Calculated properties

## Al_Si near the SiO2/Al0.25Ga0.75N polar-face interfaces, d = 2.4 Å into a-SiO2 from the metal-polar (0001) Al0.25Ga0.75N interface (#1), 4 O nearest neighbours
DFT (r2SCAN) results
remark: one site in one model; one charge is only metastable; involves a charge at which the stack's own anions bond to each other; the same calculation in HSE06 missed its lab check
transition level above valence band of Al0.25Ga0.75N (+1/0): -0.68 eV

## a Ga vacancy near the interface of pseudomorphic Al0.25Ga0.75N on GaN(0001), 1.6 Å into the GaN from interface 2, the N face, (000-1), of GaN against Al0.25Ga0.75N, at a site bonded to 4 N
hybrid DFT (HSE06) results
remark: one site in one model; the defect moves or rebonds away from this site; this method missed its lab check
transition level above valence band of Al0.25Ga0.75N (+3/0): 1.06 eV
transition level below conduction band of Al0.25Ga0.75N (+3/0): 2.65 eV

## interstitial H near the interface of Si3N4 on the polar faces of Al0.25Ga0.75N, 2.0 Å into the Al0.25Ga0.75N from interface 2, the N face, (000-1), of Al0.25Ga0.75N against Si3N4, bonded to 1 N at charge +1, bonded to 3 Al at charge -1
DFT (r2SCAN) results
remark: one site in one model; the same calculation in HSE06 missed its lab check
transition level above valence band of Al0.25Ga0.75N (+1/-1): 2.56 eV